Calculations on an O atom (bonded to 3 In and 1 Ga; to 2 In and 1 Ga without the defect; 3.25 Å from the defect) at an O vacancy (charge +2; the missing O was bonded to 1 In, 1 Ga and 1 Zn; nearest metals In at 2.2 Å, Zn at 2.7 Å, Ga at 2.8 Å, Zn at 3.0 Å and Zn at 3.2 Å) in amorphous InGaZnO4 with a low mass density of 5.24 g cm⁻³ with r2SCAN (remark: such values missed their lab check; a learned potential made the glass) yield a NQCC C_Q for ¹⁷O of 1.58 MHz and an EFG tensor asymmetry of 0.45. Calculations on an O atom (bonded to 1 Ga and 2 Zn; 3.14 Å from the defect) at an O vacancy (charge +2; the missing O was bonded to 1 Ga and 3 Zn; nearest metals Ga at 2.1 Å, Zn at 2.4 Å, Zn at 2.4 Å, Zn at 2.6 Å and Zn at 2.9 Å) in amorphous oxide with a metal composition of In:Ga:Zn = 1:3:6 with LAK on r2SCAN geometries (remark: such values missed their lab check; a learned potential made the glass; includes a lasting rearrangement of the glass) yield a NQCC C_Q for ¹⁷O of 4.65 MHz.